First-principles data

PET-OMat-S (machine-learned potential) run on intermetallic LiAuCuTl (F-43m, No. 216) finished: B0 = 65 GPa
revPBE run on wurtzite SiC, starting from the wurtzite structure finished: B0 = 212 GPa; vs observed: SiC (phase not stated): bulk modulus = 220 GPa (approximate)
PET-OMat-S (machine-learned potential) run on β′-AgZn (Pm-3m) finished: B0 = 86 GPa
PET-OMAD-S (machine-learned potential) run on Ca3GeS (Pm-3m, No. 221) finished: B0 = 39 GPa
optB88-vdW run on CsCl-type ScAl finished: B0 = 76 GPa
PET-OMat-S (machine-learned potential) run on intermetallic Ta2Fe3Ga (P6_3/mmc, No. 194) finished: B0 = 193 GPa
DFT (LDA) run on portlandite (CaH2O2) finished: B0 = 51 GPa; vs observed: bulk modulus = 33 GPa
PET-OMAD-S (machine-learned potential) run on intermetallic ZrCd3 (I4/mmm, No. 139) finished: B0 = 82 GPa
PET-OMat-S (machine-learned potential) run on platinum nickel germanide PtNi3Ge4 (Pm, No. 6) finished: B0 = 132 GPa
PET-MAD-S 1.6 (machine-learned potential) run on ruthenium selenide RuSe2 (Pnnm, No. 58), lattice fixed to that of FeSe2 finished: B0 = 239 GPa
DFT-PBEsol run on ordered InAs0.5Sb0.5 (P-4m2, No. 115) finished: B0 = 48 GPa
PET-MAD-S 1.6 (machine-learned potential) run on TaSiC2 (R3m) finished: B0 = 207 GPa
EAM (force field) run on CoPdNi2 (I-4m2) finished: B0 = 160 GPa
MACE-MPA-0 (machine-learned potential) run on HfWSe2Te2 (P2/m, No. 10) finished: B0 = 26 GPa
MACE-MPA-0 (machine-learned potential) run on indium gallium phosphide In2GaP3 (I-4m2, No. 119) finished: B0 = 71 GPa
DFT-PBEsol run on cadmium zinc nitride Cd2ZnN2 (I4/mmm, No. 139) finished: B0 = 111 GPa
MACE-MPA-0 (machine-learned potential) run on Pb2HfNbO6 (Fm-3m) finished: B0 = 163 GPa
CHGNet 0.3.0 (machine-learned potential) run on lithium ruthenium cobalt oxide Li4RuCo3O8 (R-3m, No. 166) finished: B0 = 103 GPa
DFT-PBEsol run on Mg2Si (Fm-3m) finished: B0 = 57 GPa; vs observed: bulk modulus = 57 GPa
PET-MAD-S 1.6 (machine-learned potential) run on WRuSi4 (C2/m) finished: B0 = 181 GPa
GFN1-xTB (tight binding) run on tantalum tungsten molybdenum selenide TaWMo2Se8 (Pmm2, No. 25) finished: B0 = 51 GPa
SevenNet-0 (machine-learned potential) run on ordered CdS0.5Te0.5 (P3m1, No. 156) finished: B0 = 39 GPa
BLYP run on Sc2PI3 (P4/mmm, No. 123) finished: B0 = 42 GPa
r2SCAN+rVV10 run on ordered Sn0.5Si0.5C (P-6m2, No. 187) finished: B0 = 80 GPa